DFT results

gas-phase reaction AlH2(OH) → AlH(OH) + H
functional: CCSD(T)//PBE0-D3(BJ)
remark: not checked against measurements
bond strength as the dissociation enthalpy at T = 298 K: 355.2 kJ/mol